TaVO5 (P2_1/m, No. 11) / GGA-PBEsol / average V-site bond length (6 nearest neighbors) 1.916 Å